Task: estimate the GGA-PBEsol result for a high-temperature tetragonal niobyl phosphate(100) slab (slab thickness = 16.1 Å).
Answer: IP 7.7 eV

Task: estimate the PBE+D3(BJ) result for a sheet of rhombohedral MoSeTe [R3m] (2 layers thick) (remark: doubtful).
Answer: IP 5.5 eV